first transition state in the aqueous cleavage of the In-O bond of In(OH)2(H2O)-OZn(OH)(H2O)2 (a cluster model of an oxide of In, Ga, Zn or Sn, such as IGZO or ITO) by H3PO4, 3 further explicit waters, etchant at 1 mol/L, a path on which the metal first binds the new group; at this point: In-O forms
functional: B3LYP-D4/C-PCM
r(In–O_leaving): 2.106 angstrom
abs(ν_imag): 82 cm⁻¹
length of the partially formed In-O bond: 2.862 angstrom
forming bond–leaving group bond angle: 62 °

hydrogenated amorphous silicon carbonitride (SiCN:H) with 21% H (modelled as Si46N32C26H28), one He atom, at one cell's bottleneck, in a ring of 9 Si, 4 C and 5 N atoms, centred 1.49 Å from the nearest atom of the undisturbed glass, closest contact He to H 1.72 Å
functional: PBE0-D3(BJ) on r2SCAN+rVV10 geometries
remark: not checked against measurements; the glass is a bond-switching model
activation energy of permeability (peak of the lowest-barrier path across the glass, gas-phase reference): 0.56 eV
diffusion barrier (highest point on the lowest-barrier path through the glass, relative to the lowest-energy site): 0.58 eV

Ru self-diffusion along the coincidence interface of Ru(0001) with N-terminated WC-type TaN(0001), 16:13 coincidence cell, rotation angle 13.9°, TaN strained by 2.2% and 2.2%
functional: r²SCAN
remark: this method missed its lab check; an idealized interface
V_Ru migration barrier along [2-1-10]: 1.88 eV
V_Ru migration barrier along [01-10]: 1.88 eV
Ru SIA migration energy along [2-1-10]: 1.13 eV
Ru SIA migration energy along [01-10]: 1.13 eV

adsorbed Cl atom on Si-terminated tetragonal MoSi2(112) in the presence of preadsorbed F (9.7 atoms nm⁻²), cell cross-section 1.24 nm^2
functional: rev-vdW-DF2
remark: the surface itself rearranges; the layer rearranges into a higher form than its reference, and a lower one may exist; may include a further rebuilding of the surface
shortest Cl-Si distance (adsorbate Cl, surface Si): 2.08 angstrom

amorphous InGaZnO4, O atom (bonded to 2 Ga and 1 Zn; 3.53 Å from the defect) at an O vacancy holding two H (charge +2; as one H on metal and a hydroxyl; the missing O was bonded to 1 In and 2 Ga; nearest metals Ga at 1.9 Å, Ga at 2.1 Å, In at 2.3 Å, Zn at 2.9 Å and Zn at 3.1 Å)
functional: r²SCAN
remark: not checked against measurements; a learned potential made the glass; includes a lasting rearrangement of the glass; without the cell's charged background, about 0.2 eV higher per unit of positive charge; with the core hole its sign may differ
initial-state O 1s binding energy relative to the average for oxygen in the defect-free film: 0.33 eV
initial-state O 1s core-level shift (CLS) from the same atom's binding energy in the pristine structure: 0.13 eV

amorphous In-Ga-Zn oxide (In:Ga:Zn = 10:1:1), In atom (bonded to 7 O; to 6 O without the defect; 2.40 Å from the defect) at interstitial H (charge -1; as a hydroxyl; nearest metals Ga at 2.4 Å, In at 2.4 Å, Zn at 2.6 Å, In at 2.8 Å and In at 3.1 Å)
functional: HSE06 on r2SCAN geometries
remark: such values missed their lab check, which had only other elements; a learned potential made the glass; metals trap two of the electrons, and in HSE06 such forms are almost never as stable as charge +1; includes a lasting rearrangement of the glass
¹¹⁵In NQCC (C_Q): 97 MHz

substitutional Nb on one Al site 2.8 Å below the Al-terminated RuAl(100) surface
functional: r2SCAN+rVV10 on rescaled rev-vdW-DF2 geometries
remark: the same calculation in rev-vdW-DF2 missed its lab check on pure metals
substitution energy of Nb for Al relative to bulk Nb and bulk Al: -0.01 eV
seg. energy (ref. like site at depth 5.8 Å, negative favors this site): 0.26 eV

Sb_3/m-HfO2(-111) (clean surface), best structure from the search, no reaction with the substrate
functional: r2SCAN+rVV10
remark: this method missed its lab check
E_b/n relative to isolated adatoms (positive = attractive): 1.21 eV
energy to remove one atom from the cluster as an isolated adatom: 1.78 eV
cluster binding energy per atom with respect to atoms in vacuum (> 0 if bound): 2.43 eV

gas-phase reaction e + YCl3(CO) → YCl2(CO) + Cl⁺ + 2e
functional: ωB97M-V//ωB97X-D3(BJ)
remark: not checked against measurements
E_th (thermochemical, 0 K): 18.12 eV

gaseous MoHBr3
functional: ωB97M-V//ωB97X-D3(BJ)
spin multiplicity M of the ground electronic state: 3

Si(100)-2×1 surface saturated with H–Si–Si–OH dimers, all oriented the same way within a row, O atom (bonded to Mo; one of 2 alike) of intact adsorbed MoO2Cl2, 0.85 nm⁻² coverage
functional: PBEsol ΔSCF on r2SCAN+rVV10 geometries
remark: its lab check passed, but had no case like this; at best metastable, as a reacted form is lower; less sure, as electrons probably drifted into a level that the hole pulls down
O 1s XPS binding energy referred to the vacuum level of the surface before adsorption and calibrated to a single measured peak: 535.22 eV

wurtzite ZnO [P63mc], Cu on Zn's site next to F on O's site, charge +1, Cs symmetry, local vibrational mode: the highest of 2, in a phonon gap
functional: r²SCAN
kinetic energy distribution (KED) fraction for the F atom in the defect: 0.84
squared amplitude of the normalised mass-weighted eigenvector on a Zn atom 2.09 Å from the defect F, larger of 2 such values: 0.05
squared amplitude of the normalised mass-weighted eigenvector on a Zn atom 2.09 Å from the defect F, smaller of 2 such values: 0.05
angle between the c axis and the displacement of the defect F atom: 88 °

gas-phase dissociation InMe2(NMe3)⁺ → InMe2⁺ + NMe3
functional: ωB97M-V//ωB97X-D3(BJ)
remark: not checked against measurements
D(0 K): 1.59 eV

amorphous multicomponent oxide with In, Ga and Zn cations in a mole ratio of 5:1:3, O atom (bonded to 3 In and 1 Zn at 1.90 to 2.29 Å), melt-quench model no. 2, without defects
functional: r²SCAN
remark: such values missed their lab check; a learned potential made the glass; the sign means little, as η is near 1
¹⁷O quadrupole coupling C_Q (eQV_zz/h): 2.18 MHz
quadrupole asymmetry parameter η: 0.94

gaseous Ta(NMe2)4
functional: PBE0-D3(BJ)
electric dipole moment: 0.00 D
E(HOMO): -3.61 eV
calculated ΔE_HOMO-LUMO: 3.31 eV
zero-point vibrational correction: 854.8 kJ/mol
S°_298: 619 J/(mol K)
harmonic frequency of the strongest IR band: 2969 cm⁻¹

clean (110) surface of tungsten, HfI4 adsorbed on a full inhibitor layer of 3-hexyne (bound by hexyne → C6H9* + ½ H2; 3.4 per nm²), less one molecule per cell,, 10 Pa gas pressure, 1.48 nm² cell
functional: transition-state theory on r2SCAN+rVV10
remark: not checked against measurements; with estimated vibrations
log10 of the equilibrium fractional coverage by the intact molecule at 250 °C, ignoring reactions: -7.0